Calculated properties

r2SCAN+rVV10 gives the P21/c monoclinic phase of HfO$_2$ with Lu dopants at 6.25% of cation sites and charge-neutralizing O vacancies at 1.56% of sites (lattice-matched to the polar phase's (111) plane under -2% biaxial strain, own minimum-energy orientation, cation disorder from a single Hf$_{30}$Lu$_2$O$_{63}$ SQS) (remark: the monoclinic phase is strongly distorted) an effective coordination number of Lu of 6.1, a mean bond length of Lu of 2.193 Å, an effective coordination number of Hf of 6.3, a mean bond length of Hf of 2.109 Å, an effective coordination number of O of 3.3 and a mean bond length of O of 2.117 Å.